| compound | space group | method | incompressibility [GPa] |
|---|---|---|---|
| CaIn2SnO6 | R-3 | DFT-PBEsol | 98 |